Zr4Zn2In5 (No. 10) | DFT-r2SCAN | reflectance (450 nm) 50 % | reflectance (550 nm) 52 % | reflectance (633 nm) 53 % | reflectance (650 nm) 53 %
PdAu5Zn6 (No. 71) | DFT-r2SCAN | reflectance (450 nm) 55 % | reflectance (550 nm) 65 % | reflectance (633 nm) 86 % | reflectance (650 nm) 88 %